DFT results

| Compound | Space group | System | Functional | Remark | ΔE$_{sub}$ [eV] |
|---|---|---|---|---|---|
| In$_4$Ga$_4$PSb$_7$ | Pm | Ga-site Pb (site 1 of 4), substituted fraction x = 1/8 | PBEsol | doubtful | 0.95 |
| Cd$_6$STe$_5$ | P3m1 | Cd-site Ga (site 4 of 6), substituted fraction x = 1/18 | PBEsol+D3(BJ) | doubtful: it includes the strain energy of another functional's geometry | 0.58 |
| Nb$_2$CSSe | P3m1 | C-site Si, substituted fraction x = 1/7 | optB88-vdW | doubtful: it includes the strain energy of another functional's geometry | 2.18 |
| Ba$_3$In$_2$P$_4$ | C2/c | In-site Cd, substituted fraction x = 1/8 | r2SCAN | - | 1.08 |
| SrCaRu$_2$O$_6$ | Amm2 | O-site Cl (site 2 of 4), substituted fraction x = 1/18 | HSE06 | - | 2.26 |
| güggenite (MgCu$_2$O$_3$) | - | Mg-site Ir, substituted fraction x = 1/8 | N12 | doubtful: it includes the strain energy of another functional's geometry | 5.11 |
| Na$_2$PbMnCl$_6$ | R3 | Cl-site Br (site 1 of 2), substituted fraction x = 1/24 | r2SCAN | - | 0.38 |
| Ti$_3$FeAl$_3$Si$_2$ | P31m | Si-site Ga, substituted fraction x = 1/6 | PBEsol | - | 0.32 |
| NaCl-type SnTe | - | Sn-site Na, substituted fraction x = 1/16 | LDA | doubtful: it includes the strain energy of another functional's geometry | -0.95 |
| Y$_6$In$_2$N | Fm$\bar{3}$m | In-site Tl, substituted fraction x = 1/8 | HSE06 | - | 0.28 |
| Sc$_9$In$_3$N$_2$ | P$\bar{3}$m1 | In-site Bi (site 2 of 2), substituted fraction x = 1/6 | LDA | doubtful: it includes the strain energy of another functional's geometry | 0.07 |
| Ga$_5$Al$_2$As$_7$ | Imm2 | Ga-site Si (site 3 of 3), substituted fraction x = 1/10 | PET-OMat-S (machine-learned potential) | - | 1.02 |
| VAl$_{12}$ | Im$\bar{3}$ | Al-site Hg, substituted fraction x = 1/24 | AM05 | doubtful: it includes the strain energy of another functional's geometry | 0.54 |
| ZrIr$_5$P | P4/mmm | Zr-site Na, substituted fraction x = 1/4 | PBEsol | - | 6.10 |
| SnGe$_{11}$ | Pm | Ge-site Al (site 1 of 11), substituted fraction x = 1/44 | HSE06 | doubtful: it includes the strain energy of another functional's geometry | 0.26 |
| MgNi$_2$O$_4$ | I4$_1$/amd | Mg-site Ga, substituted fraction x = 1/4 | r²SCAN+rVV10 | - | 1.06 |
| Mn$_3$Si$_4$ | I4/mmm | Si-site Ge (next to 8 Mn and 6 Si), substituted fraction x = 1/20 | GAM | doubtful: it includes the strain energy of another functional's geometry | 1.68 |
| laitakarite (Bi$_4$Se$_3$) | - | Bi-site Ag (3-fold site), substituted fraction x = 1/16 | PET-OMAD-S+D3(BJ) (machine-learned potential) | - | 0.89 |
| Y$_3$Pd$_8$Au | Cm | Pd-site Cu (site 4 of 4), substituted fraction x = 1/24 | r²SCAN+D3(BJ)+SOC | doubtful: it includes the strain energy of another functional's geometry | 0.24 |
| MgScNO | P4/mmm | Cd substituting for Sc, 1 in 8 | LDA | doubtful: it includes the strain energy of another functional's geometry | 6.61 |
| ilmenite-type ZnTiO$_3$ | - | Ti-site Mo, substituted fraction x = 1/8 | HSE06 | doubtful: it includes the strain energy of another functional's geometry | 4.75 |
| CsAgO | I4/mmm | Ag-site Ni, substituted fraction x = 1/12 | LDA | doubtful: it includes the strain energy of another functional's geometry | -0.04 |
| tetragonal zircon BiVO$_4$ | I4$_1$/amd | vanadium-site In, substituted fraction x = 1/6 | HSE06 | doubtful: it includes the strain energy of another functional's geometry | 8.77 |
| HfZrS$_3$Te | P2/m | Hf-site Nb (4-fold site), substituted fraction x = 1/4 | r²SCAN+D3(BJ) | - | 2.02 |
| In$_4$Ga$_2$PAs$_5$ | Pmm2 | As-site Sb (site 3 of 5), substituted fraction x = 1/10 | PBEsol | - | 0.50 |
| Ga$_7$AlP$_2$As$_6$ | R3m | Ga-site Si (site 6 of 7), substituted fraction x = 1/21 | HSE06 | doubtful: it includes the strain energy of another functional's geometry | 1.89 |
| WAl5 | P6322 | Ge substituting for Al (site 1 of 3), 1 in 40 | SG4 | doubtful: it includes the strain energy of another functional's geometry | 0.57 |
| V$_3$Pd$_4$ | Cmmm | Pd-site Ag (15-fold site), substituted fraction x = 1/16 | HSE06 | doubtful: it includes the strain energy of another functional's geometry | 0.63 |
| SrMgInAl$_2$ | Imm2 | Sr-site Ba, substituted fraction x = 1/9 | rev-vdW-DF2 | doubtful: it includes the strain energy of another functional's geometry | -0.14 |
| TiNi$_2$ZnAl$_4$ | I4/mmm | Ti-site Zr, substituted fraction x = 1/4 | r2SCAN | - | -0.22 |
| Mg3V2O8 | Cmce | Pt substituting for Mg (site 1 of 2), 1 in 6 | HSE06 | doubtful: it includes the strain energy of another functional's geometry | 7.17 |
| Ba4PdAg3 | Pmm2 | Au substituting for Pd, 1 in 4 | HSE06 | - | -0.09 |